Calculated properties

| formula | space group | case | functional | result |
|---|---|---|---|---|
| Mn₂Y₂Te₅ | C2/m, monoclinic | - | r2SCAN+rVV10 | mass per unit volume 5.17 g/cc; energy relative to competing phases 63 meV atom⁻¹; E_coh per atom 4.25 eV per atom |
| TiHf₂N₄ | Pnma, orthorhombic | - | r2SCAN | mass per unit volume 9.91 g/cc; energy relative to competing phases 54 meV atom⁻¹; E_coh per atom 6.99 eV per atom |
| VZrGe₂ | Pbam, orthorhombic | NM calculation | r2SCAN | mass per unit volume 7.22 g/cc; E_coh per atom 5.15 eV per atom; density of states at the Fermi energy 0.563 per eV per atom |
| IrTiMnO₆ | Pmn2₁, orthorhombic | - | r2SCAN+U | mass per unit volume 6.98 g/cc; energy relative to competing phases 39 meV atom⁻¹ |
| ScGeIF₅ | Cm, monoclinic | - | r2SCAN+rVV10 | mass per unit volume 3.23 g/cc; energy relative to competing phases 135 meV atom⁻¹; E_coh per atom 4.67 eV per atom |
| rutile iron dioxide | - | - | r2SCAN+U | mass per unit volume 4.81 g/cc; energy relative to competing phases 144 meV atom⁻¹ |
| AlInO₃ | R3c, rhombohedral | NM calculation | r2SCAN+U | mass per unit volume 6.20 g/cc |
| RhInSrO₄ | P6₃mc, hexagonal | - | r2SCAN | mass per unit volume 6.52 g/cc; energy relative to competing phases 316 meV atom⁻¹; E_coh per atom 4.61 eV per atom |
| GdBrCl | Pm, monoclinic | - | r2SCAN+rVV10 | mass per unit volume 5.28 g/cc; energy relative to competing phases 64 meV atom⁻¹; E_coh per atom 4.50 eV per atom |
| Be₂Lu₃Si₃ | Cmcm, orthorhombic | - | r2SCAN | mass per unit volume 7.56 g/cc; energy relative to competing phases 87 meV atom⁻¹; E_coh per atom 4.95 eV per atom; density of states at the Fermi energy 0.38 per eV per atom |
| InNiLa₂O₆ | Pc, monoclinic | - | r2SCAN+U | mass per unit volume 7.11 g/cc; energy relative to competing phases 30 meV atom⁻¹; density of states at the Fermi energy 0.04 per eV per atom |
| Nb₄C₃N | R3̄m, rhombohedral | - | r2SCAN | mass per unit volume 7.89 g/cc; E_coh per atom 7.47 eV per atom; density of states at the Fermi energy 0.269 per eV per atom |
| Hf₃GeC₂ | P6₃/mmc, hexagonal | - | r2SCAN | mass per unit volume 11.87 g/cc; energy relative to competing phases -8 meV atom⁻¹; E_coh per atom 7.35 eV per atom; density of states at the Fermi energy 0.25 per eV per atom |
| Ni₂Fe₄Y₃Ge₆ | I4/mmm, tetragonal | - | r2SCAN | mass per unit volume 7.03 g/cc; energy relative to competing phases 8 meV atom⁻¹; E_coh per atom 4.79 eV per atom; density of states at the Fermi energy 0.50 per eV per atom |
| Si₄CF₁₂ | I23, cubic | - | rev-vdW-DF2 | mass per unit volume 2.21 g/cc |
| CoSrN | Cmcm, orthorhombic | - | r2SCAN | mass per unit volume 5.00 g/cc; energy relative to competing phases 11 meV atom⁻¹; E_coh per atom 4.35 eV per atom |